1. K3NaCu2P2 (space group Pm), Cs substituting for K (site 2 of 3), 1 in 12: r2SCAN computed largest gap near EF 1.154 eV, computed HOMO-LUMO gap 1.154 eV
2. YSc4AlN6 (space group C2/m), Sr substituting for Sc (site 1 of 2), 1 in 16: HSE06 computed largest gap near EF 1.315 eV, computed HOMO-LUMO gap 0.000 eV
3. monoclinic ordered InP₀.₅As₀.₃₇₅Sb₀.₁₂₅ (space group Cm, #8), substitutional mercury impurity at the indium site (HgIn) (site 7 of 8), 1-in-16 replacement: HSE06 (remark: doubtful: it includes the strain energy of another functional's geometry) ΔE_sub 1.31 eV
4. cubic V₃W (space group Fm3̄m, #225): WC electronic DOS in a window of about ±0.4 eV centered on the Fermi energy 1.373 states/eV per atom
5. orthorhombic La₂AgSi₃ (space group Fmmm, #69), substitutional lutetium impurity at the lanthanum site (LuLa) (next to 4 Ag and 8 Si), 1-in-8 replacement: r2SCAN+SOC electronic DOS in a window of about ±0.4 eV centered on the Fermi energy 0.365 states/eV per atom
6. orthorhombic Mo₂Si₃C₅ (space group Imm2, #44): PET-MAD-S 1.6 (machine-learned potential) ΔEf 0.23 eV atom⁻¹
7. tetragonal Mg₂RuPt₉ (space group P4/mmm, #123), neutral magnesium vacancy defect (VMg), 24-atom cell, μi = μi(pure element): SCAN (remark: doubtful: it includes the strain energy of another functional's geometry) formation energy E_f 3.67 eV
8. monoclinic YSc₃Al₂N₆ (space group P2/m, #10): HSE06 computed largest gap near EF 1.385 eV, computed HOMO-LUMO gap 1.385 eV
9. hexagonal YPd₂Sb(112̄0) surface (space group P6₃/mmc, #194), film 11.3 angstroms in thickness: HSE06 electronic DOS in a window of about ±0.2 eV centered on the Fermi energy 0.396 states/eV per atom
10. monoclinic ScBiS₂ (space group C2/c, #15): r2SCAN-L V/N 24.7 Å³/atom
11. rhombohedral Ag₆NiF₈ (space group R3̄, #148): PBEsol+DMFT largest lasting magnetic moment of any d shell in the paramagnetic regime 1.919 Bohr magnetons, maximum instantaneous local moment of a d shell 1.940 Bohr magnetons
12. orthorhombic CaMg₂Rh(010) surface (space group Pnma, #62), film 11.7 angstroms in thickness: PBEsol (remark: doubtful) electronic DOS in a window of about ±0.2 eV centered on the Fermi energy 0.475 states/eV per atom